Si(100)-(2×1), with one F on each dimer atom, etch step (*Si)SiF3 + HF(g) → *SiH + SiF4(g) (HF breaking the last Si-Si back bond; once the site has reacted with 2 F2; Ge in place of one of the site's Si neighbours), 1.18 nm² cell
functional: r2SCAN+rVV10
remark: not checked against measurements
ΔE_ads before reaction (negative if bound): -0.32 eV
reaction energy from the separated reactants to the separated products: -1.32 eV
energy of reaction from the isolated reactants to the adsorbed products, without desorption: -1.77 eV
product desorption energy: 0.44 eV

alpha-cristobalite SiO2 (101) surface, single silanol coverage 4.9 /nm², reaction O-AlMe2* + H → O-AlMe(CH2)* + H2 (hydrogen abstraction by a radical; following O-H* + AlMe3 → O-AlMe2* + CH4; the grafted Al is bonded to one O and one OH of the surface), 1.63 nm² cell
functional: r2SCAN+rVV10
remark: not checked against measurements
adsorption energy of the reactant before it reacts (negative values mean binding): -0.09 eV
reaction energy from separated reactants to separated products: -0.27 eV
energy of reaction from isolated reactants to adsorbed products, before any product desorbs: -0.34 eV
desorption energy of the gaseous product: 0.07 eV